First-principles data

Q: What does DFT (r2SCAN) give for the (010) facet of orthorhombic Ge1 Sn1 Te3 (#46) (18.9 Å thick) (remark: doubtful)?
A: The vacuum work function is 4.46 eV.

Task: estimate the MACE-MPA-0 (machine-learned potential) result for hexagonal Ge1 Mn1 Pt1 (#187).
Answer: bulk modulus 134 GPa

Task: estimate the DFT (r2SCAN) result for orthorhombic Si3 Ti2 (#69).
Answer: density of states N(E) averaged over approximately EF ± 0.4 eV 0.330 states/eV per atom

Q: What does OFR2 give for the neutral point defect V_Mo (site 4 of 7) in orthorhombic ordered W0.25Mo1.75N (#25) (24-atom simulation cell, with respect to the elemental phases) (remark: doubtful: it includes the strain energy of another functional's geometry)?
A: The formation enthalpy is 1.30 eV.

Task: estimate the OFR2 result for tetragonal Se2 W3 (#139).
Answer: calculated energy band gap 0.00 eV

Task: estimate the PET-MAD-S 1.6 (machine-learned potential) result for Ca6SnSiNF (F-43m).
Answer: Debye temperature ΘD from the average sound velocity 421.4 K

Task: estimate the WC result for a thin (001)-oriented layer of P1 Pd1 Ti1 (≈11-Å-thick layer with the outermost Ti substituted by V, indices in the ordered crystal's lattice basis).
Answer: magnetization M 0.25 μB/atom

Task: estimate the DFT (PBEsol) result for Ba substituting for Rb in RbKC2 (Pnma) (1 in 8).
Answer: net μ_spin per cell 1 Bohr magnetons and highest spin magnetic moment among all atomic sites 0.114 Bohr magnetons

Task: estimate the optB88-vdW result for the point defect Co_Ni in cubic Ni1 S1 Se1 (#198) (site fraction 1/8) (remark: doubtful: the average over energy may be far from the value at the Fermi level itself, and can even change the other way).
Answer: density of states N(E) averaged over approximately EF ± 0.4 eV 0.684 states/eV per atom

Task: estimate the DFT (PBEsol) result for the point defect Si_N in monoclinic Al2 As2 In1 N1 (#8) (site fraction 1/6).
Answer: density of states N(E) averaged over approximately EF ± 0.4 eV 0.151 states/eV per atom

Q: What does hybrid DFT (HSE06) give for triclinic As1 Ba4 Mg2 O5 (#1) (middle dopant–dopant configuration)?
A: The calculated max. energy gap near EF is 1.971 eV and the calculated energy gap between occupied and unoccupied states is 1.971 eV.

Q: What does DFT (PBEsol) give for Ca6Mg2O (Fm-3m)?
A: The atomic volume is 28.9 Å³/atom.

Task: estimate the WC result for CsRbNiCl5 (Imm2).
Answer: magnetization M 0.12 μB/atom

Q: What does HSE12s give for the (111) surface of Ca2RuH6 (Fm-3m) (8.2 Å film)?
A: The calculated direct gap Eg,dir is 4.070 eV.

Q: What does DD-PBE0 give for GaSi2GeC3N (Pm)?
A: The calculated energy band gap is 3.43 eV.

Task: estimate the v2-sregTM result for monoclinic Cu1 Fe2 Ni2 Ru1 (#5).
Answer: magnetization M 0.84 μB/atom

Q: What does optB88-vdW give for monoclinic Ag2 Cr2 Ni1 Se6 (#12)?
A: The density of states N(E) averaged over approximately EF ± 0.4 eV is 0.350 states/eV per atom and the highest spin magnetic moment among all atomic sites is 2.852 Bohr magnetons.

Q: What does r2SCANh give for In6NP5 (P3m1)?
A: The calculated max. energy gap near EF is 0.224 eV and the calculated energy gap between occupied and unoccupied states is 0.224 eV.

Task: estimate the DFT (PBEsol) result for the (010) facet of monoclinic Co6 Fe1 Ga3 (#11) (8.0 Å thick).
Answer: magnetization M 0.96 μB/atom

Q: What does optB88-vdW give for the (001) facet of beta-LiSn (#141) (17.1 Å thick)?
A: The γ_surf is 0.71 J m-2.

Task: estimate the DFT (PBEsol) result for the point defect Mo_U in tetragonal Ca1 F8 Li1 U1 (#82) (site fraction 1/4).
Answer: a-axis lattice constant 5.202 Å, cell length c 10.69 Å, ⟨d⟩ from the doped site to its 8 NNs 1.999 Å and change in average atomic volume -3.126 %

Q: What does MACE-MPA-0+D3(BJ) (machine-learned potential) give for the point defect Ir_Al (next to 1 N) in rhombohedral Al6 C3 N2 (#166) (site fraction 1/24)?
A: The substitution energy is 2.71 eV.

Task: estimate the DFT-LDA result for the neutral point defect V_P (next to 3 Al and 1 In) in triclinic Al3 As5 In4 P2 (#1) (28-site supercell).
Answer: calculated max. energy gap near EF 0.323 eV and calculated energy gap between occupied and unoccupied states 0.000 eV

Q: What does DFT (PBEsol) give for the neutral point defect v_O (site 2 of 2) in rhombohedral Al1 O6 Sc1 V2 (#146) (40-atom simulation cell, with respect to the elemental phases)?
A: The formation enthalpy is 6.03 eV.